amorphous Si36N22C28H54 (SiCN:H, [H] = 39 at.%), reaction Si-CH3 + H2 → Si-H + CH4 of one molecule with one Si-CH3 bond, for cleavage of one typical 1.87 Å bond between the attacked Si center with 1 H and 3 C ligands and a leaving C connected to 3 H and 1 Si at 105, 113 and 114 degrees to that bond / PBE0-D3(BJ) on r²SCAN+rVV10 geometries (remark: barely checked against measurements; the glass is a bond-switching model; other bonds change too; probably about 0.2 eV too low, to judge by coupled cluster on molecules) / ΔE‡ (relative to the separated gas molecule and glass): 2.66 eV / activation energy relative to the molecule's lowest-energy state next to the bond: 2.82 eV
TaN [P-6m2, #187], free-standing (0001) nanofilm (thickness 0.72 nm), 5 atomic planes, Ta termination on each side, ordered Cl adsorption on the top surface at 6.7 atoms nm⁻², [1-100] transport at 300 K / RPBE on rescaled r²SCAN geometries (remark: not checked against measurements; a slightly lower magnetic state may exist; the adsorbed atoms are so close that they probably repel and overlap) / ballistic-limit G/W (chemical potential shift Δμ = -0.2 eV): 6.62 G₀/nm / ballistic-limit G/W (chemical potential shift Δμ = -0.1 eV): 5.72 G₀/nm / ballistic-limit G/W (chemical potential shift Δμ = +0.1 eV): 3.46 G₀/nm / ballistic-limit G/W (chemical potential shift Δμ = +0.2 eV): 2.62 G₀/nm
wurtzite GaN [P63mc], Mo on Ga's site, charge +1, 2 unpaired electrons, no free-carrier scattering, 1e20 defects/cm³, 300 K, relaxation-time approximation / PBEsol (partly with r²SCAN force constants) + T-matrix and Boltzmann transport (remark: the same calculation in r2SCAN missed its lab check on dopants that give free carriers; the defect's scattering is probably a little low; leaves out scattering by the defect's spin or reorientation; from a small supercell, whose images affect the defect strongly) / frequency below which phonons contribute 50% of κL: 2.2 THz / phonon MFP Λ at κ_cum/κL = 50%: 590 nm
surface reaction Si2H6_ads + I_ads → SiH3SiH2_ads + HI_ads on Si-terminated NbSi2(10-12) / r²SCAN+rVV10//rev-vdW-DF2 (remark: not checked against measurements) / reaction energy with each species adsorbed separately: 0.75 eV
gas-phase dissociative electron attachment e⁻ + In(CH2tBu)Cl2 → InCl2 + CH2tBu⁻ / B2GP-PLYP-D3(BJ)//ωB97X-D3(BJ) (remark: not checked against measurements) / thermodynamic threshold (T = 0 K): 2.63 eV
a single Al adatom on Ru(0001) / r²SCAN+rVV10 (remark: the program warned about an electronic state) / minimum adatom–Ru distance at the TS of the lowest-barrier hop: 2.39 Å / transition-state height above the clean surface's topmost atom, for the lowest-barrier hop: 1.90 Å / Bader charge at the saddle point for the most favorable hop: 1.09 e / adatom local spin magnetic moment, magnitude, by Hirshfeld analysis at the saddle of the minimum-barrier hop: 0.00 μ_B
α-cristobalite SiO2(101) with 4.9 single silanols per nm², C atom (in a molecule with no bond to the surface; bonded to 3 H and C; one of 3 alike) of intact adsorbed (3-aminopropyl)triethoxysilane, coverage 0.61 per nm² / r²SCAN+rVV10 / d(C–H): 1.09 Å / internuclear distance of the carbon-carbon bond: 1.51 Å / height along the surface normal, measured from the adsorbate-free slab's topmost heavy atom: 1.4 Å
BHF2 adsorbed on Mo(111) / detailed balance with unit sticking on optB88-vdW//rev-vdW-DF2 (remark: the same calculation in rev-vdW-DF2 missed its lab check on binding energies) / log10(k_des/s⁻¹) at 200 °C: 4.2 / log10(k_des/s⁻¹) at 300 °C: 6.4 / log10(k_des/s⁻¹) at 400 °C: 7.9
clean Cu(111), N atom (bonded to 2 C and Si, and to Cu of the surface) of intact adsorbed SiMe3(NMe2), θ = 1.14 nm⁻² / r²SCAN on r²SCAN+rVV10 geometries / net Bader charge of the nitrogen atom in the ground state: -1.44 e
bare Rh(111), etch step NF3(g) → 2 F (each on 2 Rh) + F (on 3 Rh) + N (on 3 Rh) (NF3 breaking its N-F bond), 0.99 nm² cell / RPBE//r²SCAN+rVV10 (remark: not checked against measurements; its electronic state is in doubt; r2SCAN+rVV10's magnetism here may be an artefact) / forward activation barrier starting from the adsorbed reactant: 0.04 eV / TS energy relative to separated reactants: 0.33 eV / reverse reaction barrier: 5.17 eV / overall barrier height, max(Ej − Ei) for state j after state i: 0.33 eV
gaseous NiCl2(NCMe), name: (acetonitrile)dichloronickel / ωB97M-V//ωB97X-D3(BJ) / Cl 3p weight in the hole orbital created by vertical ionization: 75 % / Ni 3d weight in the hole orbital created by vertical ionization: 25 % / root-mean-square (RMS) radius of the orbital from which the electron is removed in vertical ionization: 2.1 Å
solid Mg(C2H12B2N)2(thf) (C2H12B2N has SMILES [BH3-][N+]([BH3-])(C)C), molecular crystal, space group Cc, 2 formula units per primitive cell / r²SCAN-D4//rev-vdW-DF2 (remark: the same calculation in rev-vdW-DF2 missed its lab check on differences between like compounds) / static sublimation energy without vibrational contributions: 104.6 kJ mol⁻¹ / subl. enthalpy (298 K, ΔE_static − 2RT approximation): 99.6 kJ mol⁻¹ / D4 contribution to ΔE_sub (static): 62.7 kJ mol⁻¹